Zr3Fe2CoGa3 in P-6 by MACE-MPA-0 (machine-learned potential) => ΔHf -0.4 eV per atom